Within PBEsol, rhombohedral Co-Zn-Ni compound Co₂Zn₂Ni₃ (R3m, #160) (remark: doubtful) is found to have a density of states within about 0.2 eV of the Fermi level of 0.983 states/eV per atom and a spin polarisation near the Fermi level of -61.94 %.
orthorhombic Hf-Mn-Co-Pt compound HfMnCoPt (Pmmm, #47) (+0.5% biaxial strain in the (001) plane) was studied in r2SCAN-L, where its density of states within about 0.2 eV of the Fermi level equals 0.480 states/eV per atom, its mean Fermi velocity equals 3.914 10⁵ m/s, its spin polarisation near the Fermi level equals -80.85 % and its largest spin moment on one atom equals 3.282 μB.